DFT results

Calculations on an iridium substitutional on vanadium (Ir_V) in A15 V3Co (1 out of 24) with DFT (r2SCAN) yield a DOS within ~0.4 eV of EF of 1.010 states/eV per atom.

With DFT (r2SCAN), we obtain for an antimony substitutional on tin (Sb_Sn) in SnGe4 (C2/m, no. 12) (1 out of 6) a length of lattice vector a of 7.183 Å, a b lattice parameter of 4.140 Å, a c-axis lattice parameter of 17.28 Å, a mean distance between the dopant and its 4 nearest neighbours of 2.740 Å and a ΔV/V (per-atom volumes) of 0.760 %.

Calculations on a (110)-oriented Sc5Ir4Ga surface (P4/mmm, no. 123) (9.1 Å thick film) with DFT (PBEsol) yield a workfunction of 4.08 eV.

Calculations on a chlorine substitutional on oxygen (Cl_O) (next to 1 W) in Ba2WMoO8 (I-4, no. 82) (1 out of 16) with DFT (r2SCAN) (remark: doubtful: differences from other cells or methods may come from unequal k-meshes, smearings or other settings) yield a largest atomic spin magnetic moment of 0.322 μB.

With hybrid DFT (HSE06), we obtain for CuWO4 (P21/c) (remark: not the ground state) a net spin moment of 0.17 μ_B/atom.

Calculations on Sr substituting for La (10-fold site) in La3Ir2 (R-3) (11.1% Sr) with DFT (r2SCAN) yield a DOS within ~0.4 eV of EF of 0.671 states/eV per atom.

Calculations on neutral interstitial hydrogen (H_i) in Ag6ZnGa (P4/mmm, no. 123) (32-site supercell) with HSE12 yield a DOS within ~0.4 eV of EF of 0.217 states/eV per atom.

With r2SCAN+D3(BJ)-ATM, we obtain for the (11-20) surface of Ag3Cu (R-3m) (7.0 Å film) a workfunction of 4.15 eV.

Calculations on a (001)-oriented AgSn2Bi surface (Cmcm, no. 63) (8.5 Å thick film) with DFT (PBEsol) (remark: doubtful) yield a workfunction of 4.29 eV.

Calculations on a bismuth substitutional on germanium (Bi_Ge) in stannite Cu2ZnGeS4 (1 out of 4) with PET-OMat-S (machine-learned potential) yield a substitutional energy of 1.25 eV.

Calculations on a (100)-oriented BaBF5 surface (Pmn21, no. 31) (5.0 Å thick film) with hybrid DFT (HSE06) yield a specific surface energy of 0.20 J m-2.

With r2SCAN+SOC, we obtain for a (10-10)-oriented Pt2Pd7 surface (P-62m, no. 189) (19.7 Å thick film) a workfunction of 5.41 eV.

Calculations on an iridium substitutional on cobalt (Ir_Co) in Ti2Rh2CoCuAl2 (P-4m2, no. 115) (1 out of 4) with DFT (PBEsol) yield a substitutional energy of -0.83 eV.

With DFT (r2SCAN), we obtain for a (101)-oriented W4Rh5Zn surface (P4/mmm, no. 123) (5.4 Å thick film) a specific surface energy of 2.96 J m-2.

With optB88-vdW, we obtain for the (001) surface of CsRb4I5 (Immm) (13.0 Å film) (remark: doubtful: it includes the strain energy of another functional's geometry) a specific surface energy of 0.26 J m-2.

With DFT (r2SCAN), we obtain for a (110)-oriented MgZrZn2 surface (Fm-3m, no. 225) (6.9 Å thick film) a DOS within ~0.2 eV of EF of 0.536 states/eV per atom.

With HLE16, we obtain for an antimony substitutional on magnesium (Sb_Mg) in Mg2TeO5 (C2/c, no. 15) (1 out of 12) a M_tot per cell of 0.999 μB and a largest atomic spin magnetic moment of 0.214 μB.

With rVV10, we obtain for a sheet of AsS2 (C2) (1 layer) a cleavage energy of 0.35 J m-2.

Calculations on a neutral O interstitial in TaCo2B4 (Immm) (35-atom cell) with DFT (PBEsol) yield a DOS within ~0.4 eV of EF of 0.387 states/eV per atom.

Calculations on Sc4FeRh3 (I4/mmm, no. 139) with PET-OMat-S (machine-learned potential) yield a formation energy per atom of -0.76 eV atom⁻¹.

Calculations on Au substituting for Cd in chalcopyrite CdSnP2 (I-42d) (1 in 8) with r2SCAN+D3(BJ) yield a substitutional energy of 1.15 eV.

With DFT (PBEsol), we obtain for a (100)-oriented Cs2CuAuCl6 surface (I4/mmm, no. 139) (14.2 Å thick film) a specific surface energy of 0.13 J m-2.

With SevenNet-l3i5 (machine-learned potential), we obtain for CsPb2F5 (I4/mmm) a cell volume per atom of 21.2 A^3/atom.

Calculations on FeNi4 (C2/m, no. 12) with PET-OMat-S (machine-learned potential) yield a frequency of the lowest Γ-point optical mode (negative values denote imaginary frequencies) of 157.8 cm-1.

Calculations on a neutral indium antisite on the antimony site (In_Sb) in Ti4InSbN2 (P-6m2, no. 187) (32-site supercell) with DFT (r2SCAN) yield an average displacement of first-nearest-neighbor atoms away from the defect site of 0.018 Å and a maximum host-atom displacement Δr_max of 0.043 Å.

With rMS-RPBEl, we obtain for a (100)-oriented Mg2Rh2Al surface (P4/mbm, no. 127) (9.4 Å thick film) a DOS within ~0.2 eV of EF of 0.437 states/eV per atom.

With SOGGA, we obtain for a gallium substitutional on silicon (Ga_Si) in BeHfSi (P63/mmc, no. 194) (1 out of 24) a computed HOMO-LUMO energy gap ΔEHL of 0.000 eV.

With PET-MAD-S 1.6 (machine-learned potential), we obtain for a magnesium substitutional on germanium (Mg_Ge) (site 2 of 3) in IrGe4 (P3121, no. 152) (1 out of 24) a substitutional energy of -0.17 eV.

Calculations on a palladium substitutional on copper (Pd_Cu) (5-fold site) in LaCu2SnSb (Cmme, no. 67) (1 out of 12) with MACE-MPA-0 (machine-learned potential) yield a substitutional energy of -1.01 eV.

With DFT (r2SCAN), we obtain for Ag6Cu (Immm, no. 71) a cell volume per atom of 16.5 A^3/atom.

With PET-OMAD-S (machine-learned potential), we obtain for Ag2Zn2AlGaSe6 (P1, no. 1) a B0 of 59 GPa.

With DFT (PBEsol), we obtain for the (010) surface of Pb4Cd2S3Se3 (C2/m) (12.4 Å film) an ionization potential (IP) of 4.55 eV.